DFT results

InGaZnO4 quenched into the amorphous state at 3 K ps⁻¹, O atom (bonded to 2 In and 1 Zn; 3.69 Å from the defect) at interstitial H (charge +1; as a hydroxyl; nearest metals Ga at 2.3 Å, Ga at 2.4 Å, In at 2.6 Å, Ga at 3.0 Å and Ga at 3.0 Å) by DFT (r2SCAN) (remark: not checked against measurements; a learned potential made the glass; without the cell's charged background, about 0.2 eV higher per unit of positive charge; with the core hole its sign may differ) -> initial-state chemical shift of the O 1s binding energy from its mean in the defect-free film -0.11 eV, change in the atom's initial-state O 1s binding energy on introducing the defect 0.01 eV